Simulation summary

Crystal & Space group & Functional & Voigt–Reuss–Hill shear modulus [GPa] & VRH Young's modulus [GPa] & Elastic constant C11 [GPa] & Elastic constant C12 [GPa] & Elastic constant C13 [GPa] & Elastic constant C33 [GPa] \\
\hline
Co5Ni & P4/mmm & PET-OMat-S (machine-learned potential) & 96.54 & 243.3 & 333.1 & 45.59 & 130.7 & 242.9 \\